Calculated properties

wurtzite-phase Al0.75Sc0.25N (0001) layer between two grounded N-terminated TaN (111) contacts, ordered-alloy slab of 8 cation planes, minority cations forming zigzag chains, NaCl-structure TaN strained to fit the slab, abrupt single-domain approximation, interface where the polarization points into the slab
functional: r2SCAN+rVV10
remark: not checked against measurements; an electrode reconstructed
areal number density of film Al to electrode Ta contacts: 13.9 per nm²
minimum Al(film)–Ta(electrode) interatomic distance d_min: 2.90 Å
mean interfacial bond length between film Al and electrode Ta: 2.95 Å
areal number density of film Sc to electrode Ta contacts: 11.1 per nm²
minimum Sc(film)–Ta(electrode) interatomic distance d_min: 3.01 Å
mean interfacial bond length between film Sc and electrode Ta: 3.69 Å